Computed values

According to LAK ΔSCF on r²SCAN geometries, an O atom (of a hydroxyl; neighbours Ga at 1.89 Å (which has 4 O), Zn at 2.01 Å (5 O); H at 0.971 Å; 0.97 Å from the defect) at interstitial H (charge +1; as a hydroxyl; nearest metals Zn at 2.2 Å, Ga at 2.4 Å, In at 2.7 Å, Ga at 2.8 Å and In at 2.9 Å) in amorphous InGaZnO4 (remark: a learned potential made the glass; without the cell's charged background, about 0.2 eV higher per unit of positive charge) has a core-level O 1s binding-energy shift (relative to its element's mean in the defect-free film) of 1.63 eV.
According to transition-state theory on r²SCAN+rVV10, one triplet O2 molecule in normal-density amorphous SiO2 generated by bond switching (one cell, at the bottleneck, ring composition Si7O7, d(center–nearest atom, pristine glass) = 2.46 Å, contact d_min(O···O) = 2.52 Å) (remark: this method missed its lab check on average over such films; the glass is a bond-switching model; the search can miss sites where the gas takes an electron or reacts; uncertain by an order of magnitude or more; this model of silica is too open, and so too permeable) has a log10 of the permeability in mol/(m s Pa) (that cell's, dilute gas, 25 °C) of -23.2, a log10 of the permeability in mol/(m s Pa) (that cell's, dilute gas, 200 °C) of -20.3, a log10 of the permeability in mol/(m s Pa) (that cell's, dilute gas, 400 °C) of -18.8 and a log10 of the permeability in mol/(m s Pa) (that cell's, dilute gas, 900 °C) of -17.1.
According to HSE06 on r²SCAN geometries, an extra Mo atom in amorphous GeSe2 (charge 0, mean over cells) (remark: not checked against measurements; a learned potential made the glass; an electronic state is unsure; the guest binds to a flaw of the glass in some cells; a lower path may be missing; a saddle is unconfirmed) has a barrier to migrate 10 Å from its lowest site of 3.70 eV.
According to r²SCAN+rVV10, a gain peak (mostly the symmetric Si-H stretch of SiH2 bonded to C and Ge) in the infrared difference spectrum (after less before, reacting groups only, field normal to the surface, 20 cm-1 line width) of the step SiH3CH3(g) → SiH2CH3* + H* (at neighbouring atoms of two dimers in one row (bare Ge and bare Ge)) on clean Si(001)-2×1 (2.4 nm² cell) (remark: the product may have lower forms) has a harmonic wavenumber of 2202 cm-1.
According to RPBE ΔSCF on r²SCAN+rVV10 geometries, a surface W atom (bonded to 10 W, and to 2 C of the adsorbate; 0.1 Å above the adsorbate-free surface's top heavy atom) beside the adsorbed product of the step CoCp(CO)2 → Co(C5H5)(CO)* + CO* on bare W(110) (coverage 0.88 per nm²) (remark: its lab check passed, but had no case like this; the product may have lower forms) has a core-level W 4f7/2 binding energy (from the Fermi level, calibrated to one measured line) of 31.27 eV and a core-level W 4f7/2 binding-energy shift (relative to the substrate's own line) of -0.12 eV.
According to CCSD(T)//PBE0-D3(BJ), the gas-phase reaction ZnCl2(NH2Me) → ZnCl2 + MeNH2 (remark: not checked against measurements) has a bond dissociation enthalpy at 298 K of 101.9 kJ/mol.
According to GGA-PBEsol, the Σ43 (761)[-111] symmetric tilt grain boundary in bcc Mo (remark: the same calculation in r2SCAN missed its lab check) has a grain boundary energy of 1.636 J/m².
At the HSE level, Au on Hf's site in monoclinic HfO2 in P21/c (charge +2, spin 1/2, about C1 symmetry, nucleus: O with 3 Hf at 2.15 to 2.20 Å, with the most spin) shows a net p spin on the atom (in its PAW sphere) of 0.644 electrons.
At the r²SCAN+rVV10 with spin–orbit coupling level, Fe on Mo's site beside a vacancy of S in free-standing monolayer 2H-MoS2 (remark: such values missed their lab check) shows a transition level above valence band (+1/0) of 0.17 eV, a transition level below conduction band (+1/0) of 1.56 eV, a transition level relative to the vacuum level (+1/0) of -5.96 eV, a transition level above valence band (0/-1) of 1.24 eV, a transition level below conduction band (0/-1) of 0.48 eV and a transition level relative to the vacuum level (0/-1) of -4.88 eV.
At the harmonic transition-state theory on RPBE//rev-vdW-DF2 level, SiClI3* → SiClI2* + I* on the Si-terminated NiSi2(111) surface (remark: the reactant is unbound in this method, so this means little) shows a log10 of the forward rate constant in s⁻¹ (200 °C) of 9.2, a log10 of the forward rate constant in s⁻¹ (300 °C) of 9.9 and a log10 of the forward rate constant in s⁻¹ (400 °C) of 10.4.
According to optB88-vdW//rev-vdW-DF2, the elementary step CH2CHC(C)O* + O* → CHCHC(C)O* + OH* on Ru(10-15) (remark: the same calculation in rev-vdW-DF2 missed its lab check) has an activation barrier from the separately adsorbed reactants of 1.80 eV.
According to r²SCAN, a carbon–carbon defect pair (C_O–C_O) in alpha-aluminum(III) oxide in R-3c, no. 167 (charge state -2, C1 symmetry) has a mean distance from C to 3 Al neighbours (for the defect's C with the longer distance to its nearest Al) of 1.918 Å, a mean distance from C to 3 Al neighbours (for the defect's C with the shorter distance to its nearest Al) of 1.894 Å and a net spin moment of 0 μB.